Simulation summary

compound, space group, method, result
NiP4Pd3Ru4, No. 215, PBEsol+DMFT, largest lasting moment of a d shell in the paramagnet 0.104 μB; largest instantaneous moment of a d shell 1.495 μB; mass enhancement of the quasiparticles 1.163
As2Mn3O2Sr2, No. 119, PBEsol+DMFT, largest lasting moment of a d shell in the paramagnet 4.628 μB; largest instantaneous moment of a d shell 4.665 μB